First-principles data

crystal & symmetry & theory & formation energy from the elements [eV atom⁻¹] \\
\hline
IrPt$_{6}$AuSi$_{4}$ & P$\bar{4}$3m & r2SCAN meta-GGA & -0.65 \\
Ta$_{6}$NbVP$_{8}$ & Pmm2 & DFT (PBEsol) & -1.02 \\
BaAg8S5 & P21/m & r2SCAN+rVV10 & -0.47 \\
VW2B4 & Immm & r2SCAN meta-GGA & -0.53 \\
CaTa$_{2}$F$_{12}$ & R$\bar{3}$ & r2SCAN+rVV10 & -3.68 \\
PtCd3 & Pm-3m & r2SCAN meta-GGA & -0.23 \\
TaPt$_{7}$ & P4/mmm & r2SCAN meta-GGA & -0.43 \\
TiNbO$_{4}$ & Pc & SCAN & -3.07 \\